DFT results

PBE+D3(BJ) run on CuI (P3m1, trigonal), isolated sheet, 1L finished: electron effective mass = 0.36 electron masses
r²SCAN run on (11-20) BiNaS2 surface (R-3m, rhombohedral), 8.0 Å thick film finished: ionization energy = 4.92 eV
DFT-LDA run on ordered TiPtGe0.5Si0.5 (R3m, rhombohedral), neutral Ti on the Pt site (next to 1 Ge, 3 Si and 4 Ti), 24 atoms per supercell (remark: doubtful: the moment doesn't fit the electron count, so bands are partly filled on this k-mesh) finished: net spin moment of the cell = 3.842 μB, largest spin moment on one atom = 0.843 μB
PW91 run on Zn4Mg3O7 (R3m, rhombohedral), neutral Zn vacancy defect (site 1 of 4), 42 atoms per supercell finished: computed widest gap near the Fermi level = 1.502 eV, computed gap between filled and empty levels = 0.000 eV
r²SCAN run on Al4Ni3 (P-1, triclinic), neutral Ni on the Al site (site 2 of 2), Al-rich environment, 35 atoms per supercell (remark: doubtful: it includes the strain energy of another functional's geometry) finished: formation energy = 2.59 eV
PET-OMat-S (machine-learned potential) run on ordered MoSe1.25S0.75 (Cm, monoclinic), neutral S vacancy defect (site 3 of 3), 24-atom simulation cell, with respect to the elemental phases (remark: doubtful: it includes the strain energy of another functional's geometry) finished: formation energy = 3.06 eV
GGA-PBEsol run on GeSi3 (Pmm2) finished: lattice constant a = 3.884 Å, lattice constant b = 11.65 Å, lattice constant c = 5.477 Å
PBE0@PBE run on (11-20) wurtzite AlAs surface (P63mc, hexagonal), 6.0 Å thick film finished: computed band gap = 2.29 eV; vs lab value: bulk AlAs (zinc blende, F-43m): band gap = 2.2 eV (300 K)